Simulation summary

V_N–2H complex near the interface of Si₃N₄ on the polar GaN faces, Si₃N₄/GaN interface #1 (Ga-polar, (0001)), 1.5 Å on the amorphous Si₃N₄ side by r2SCAN (remark: one site in one model; the defect moves or rebonds away from this site; not checked against measurements) => binding energy (positive if bound) relative to 2 separate atoms of interstitial H 1.8 Å into the amorphous Si3N4 (Fermi level at mid-gap of GaN) -2.09 eV, binding energy (positive if bound) relative to 2 separate atoms of interstitial H 1.8 Å into the amorphous Si3N4 (Fermi level at the CBM of GaN) -0.73 eV